Simulation summary

[r2SCAN+rVV10] MgHg4Te5 (I-4m2, no. 119): net magnetization = 0.00 μB per atom
[HSE06] Li2Fe(CO3)2 (P21/c, no. 14): theoretical band-gap energy = 4.25 eV
[RPBE against the same mixture relaxed again] IrGa3 (P42/mnm, no. 136), compare: mixture: RPBE energy relative to the mixture of competing phases = 10 meV atom⁻¹
[r²SCAN] Al5Sb3Te3 (Pmm2, no. 25): net magnetization = 0.00 μB per atom